Computed values

Compound & Theory & Energy per unit interface area [J/m^2] \\
\hline
TiN/InGaAs$_{2}$(110) Schottky junction & DFT-r2SCAN & 1.82 \\
Pt/AlGaSb$_{2}$(110) Schottky junction & DFT-r2SCAN & -2.21 \\
ErSi/Si(111) Schottky junction & DFT-r2SCAN & 0.928 \\
Bi on BAs(001) & DFT-r2SCAN & 0.666 \\
La on ZnTe(001) & DFT-r2SCAN & -3.18 \\
Ti5Ge3 on InGaAs2(001) & DFT-r2SCAN & 0.230 \\
ZrSi$_{2}$/Ge(110) Schottky junction & DFT-r2SCAN & 0.566 \\
ErAs/GaAs(001) Schottky junction & DFT-r2SCAN & 0.875 \\
HfGe$_{2}$/Ga$_{2}$AsSb(001) Schottky junction & DFT-r2SCAN & -0.0175 \\
Lu on AlGaSb2(001) & DFT-r2SCAN & -1.71 \\
YAs/Cd$_{2}$SeTe(110) Schottky junction & DFT-r2SCAN & 0.323 \\
Rh$_{2}$Ge/Si(111) Schottky junction & DFT-r2SCAN & -0.705 \\
NiSi on Ga2AsSb(110) & DFT-r2SCAN & 1.01 \\
Sb on AlGaSb2(110) & DFT-r2SCAN & 0.496 \\
PtGa2 on GaSb(001) & DFT-r2SCAN & 0.829 \\
V/In$_{2}$AsP(110) Schottky junction & DFT-r2SCAN & -0.0600 \\
YSi/CdSe(0001) Schottky junction & DFT-r2SCAN & -1.05 \\
Tb/ZnS(110) Schottky junction & DFT-r2SCAN & -5.02 \\
TiAl on Si(110) & DFT-r2SCAN & 0.192 \\
NbGe2 on CdSe(10-10) & DFT-r2SCAN & 1.15 \\
PtSi on AlSb(110) & DFT-r2SCAN & 0.230 \\
Ru/Ge(001) Schottky junction & DFT-r2SCAN & 1.02 \\
RhSi on In2AsP(001) & DFT-r2SCAN & 1.23 \\
ScSi/CdZnTe$_{2}$(001) Schottky junction & DFT-r2SCAN & 0.143 \\